SrRhAl (space group P-62m) | r2SCAN | magnetic moment: 0.0 μB per atom
Sc(AsF6)F2 (space group Pmn21) | r2SCAN+rVV10 | magnetic moment: 0.0 μB per atom
Sc6CdGaC2 (space group Fm-3m) | r2SCAN | formation energy: -0.7 eV per atom
CsMn2SbBr2 (space group P-4m2) | r2SCAN | largest atomic moment: 4.32 μB | magnetisation: 0.00 T | lead of parallel spins over the best other order: -70 meV per magnetic atom
Au2InSn2Si3 (space group P-3m1) | PET-MAD, harmonic, on a structure that the potential relaxed and DFT didn't | lowest optical phonon at Γ (negative if imaginary) by a learned potential: 5 cm⁻¹ | highest phonon at Γ without the LO shift by a learned potential: 506 cm⁻¹ | lowest phonon among the waves that double the cell (negative if imaginary) by a learned potential: 2 cm⁻¹ | most imaginary phonon (negative, or 0 if there is none) by a learned potential: 0 cm⁻¹ | top of the phonon spectrum by a learned potential: 506 cm⁻¹ | mean phonon frequency by a learned potential: 177 cm⁻¹
Nd3Tb3CrBiTe (space group P-6) | PBEsol | bulk modulus: 54 GPa
(ClO2F)(ClO3F) (space group P212121) | r2SCAN+rVV10 | energy above competing phases: 46 meV/atom
BePN2 (space group Aea2) | r2SCAN | formation energy: -0.8 eV per atom
Mn3Be (space group I4/mmm) | r2SCAN | volume: 12 Å³ per atom
MgNiH4 (space group I4/mcm) | r2SCAN | volume: 8 Å³ per atom
Ni2PtO4 (space group P4122) | r2SCAN+U | lead of the best altermagnetic order over the best other: -12.2 meV per magnetic atom
Ti2VGa (space group Cmcm), (001) surface | r2SCAN | surface energy: 2.0 J/m²
Re2Ru3Os2Ir5 (space group Pm) | the RPA on the volume (on r2SCAN's orbitals) | volume by the RPA: 14.05 Å³ per atom
Fr2AgInBr6 (space group Fm-3m) | HSEsol | theoretical least direct gap: 1.26 eV | density: 5.79 g/cm³ | energy above competing phases: 1 meV/atom
La9Ni5O19 (space group Fmm2) | r2SCAN+DMFT at 600 K, paramagnetic | largest instantaneous local moment along one axis by DMFT: 1.88 μB | paramagnet's largest lasting local moment along one axis by DMFT: 1.82 μB
BiIrO3 (space group C2/c), without spin polarization | r2SCAN+rVV10 | density: 10.98 g/cm³ | cohesive energy: 4.76 eV/atom | states at Fermi level: 0.309 per eV per atom
TiTaF7 (space group Pnnm) | r2SCAN+U+rVV10 (remark: the magnetic order is undecided) | largest atomic moment: 0.72 μB | magnetisation: 0.10 T | lead of parallel spins over the best other order: 0.0 meV per magnetic atom
AuSiNS (space group Pna21) | r2SCAN+rVV10 | volume: 17 Å³ per atom
YRhWO6 (space group P21/c) | r2SCAN | volume: 12 Å³ per atom
NbVO4F2 (space group P1) | r2SCAN+rVV10 | density: 4.03 g/cm³ | energy above competing phases: 34 meV/atom | cohesive energy: 5.98 eV/atom
LaBi2ScO6 (space group P4/mmm) | r2SCAN+rVV10 | density: 7.67 g/cm³ | energy above competing phases: 241 meV/atom | cohesive energy: 5.44 eV/atom
bismuth sesquioxide (space group P31c) | PBEsol | formation energy: -1.2 eV per atom; vs experiment: Bi2O3 (P21/c): formation enthalpy -137.1 kcal/mol (291 K)
CaBi2SiO6 (space group Pna21) | r2SCAN | theoretical least direct gap: 3.58 eV
ScTiNi2Be18Si4 (space group I4/mcm) | r2SCAN | density: 3.20 g/cm³ | energy above competing phases: 70 meV/atom | cohesive energy: 4.24 eV/atom | states at Fermi level: 0.23 per eV per atom